Computed values

HSE predicts that a Be-for-N substitution in Ag3NO3Se (R3c) (1 in 4) has a calculated largest Eg near the Fermi energy of 1.854 eV and a calculated HOMO-LUMO gap of 0.000 eV.
GGA-PBEsol gives Cs2AuBr7 (I4/mmm) a shear modulus (VRH average) of 5.54 GPa, a polycrystalline Young's modulus (Hill) of 14.66 GPa, a c11 of 22.66 GPa, a c12 of 19.83 GPa and a c13 of 1.10 GPa.
PET-OMat-S (machine-learned potential) gives Nb6RuPd (Pm-3) an E_form of -0.16 eV/atom.
GGA-PBEsol gives Na5HClF3 (Cm) a V/N of 14.8 Å³/atom.
HSE12s gives the (010) surface of BaLaCuS3 (P21/m) (8.1 Å film) a calculated energy band gap of 2.58 eV.
GGA-PBEsol gives GaAlZnSe4 (Imma) an avg. distance from Al to its 6 NNs of 2.551 Å.
r2SCAN+D4 gives Al4Ag3CuO8 (R-3m) a mean clamped-ion dielectric constant of 5.283 and a zero-frequency electronic refractive index (directional average) of 2.298.
r2SCAN+D3(BJ)-ATM predicts that neutral Hf on the Pt site (site 1 of 5) in Pt14HfMg (P4/mmm) (32-atom cell) has a density of states within about 0.4 eV of the Fermi energy of 0.921 states/eV per atom.